Simulation summary

With PBEsol, we obtain for ordered In$_{0.25}$Al$_{0.75}$P (space group P$\bar{4}$3m) a mean atomic volume of 21.6 Å³ per atom. With LDA, we obtain for Hf$_{2}$Si (space group I4/mcm) (same cell size and shape as Hf$_{2}$Ga) a calculated bandgap of 0.00 eV. Calculations on LiPdGa$_{2}$ (space group Fm$\bar{3}$m) with revTPSS yield a DOS within ~0.2 eV of E$_{F}$ of 0.220 states/eV per atom and a ⟨v$_{F}$⟩ of 10.82 10⁵ m/s. Calculations on TiWRhCu (space group P4mm) with PBEsol (remark: without LO-TO splitting) yield a highest-frequency Γ mode without LO–TO splitting of 273 1/cm.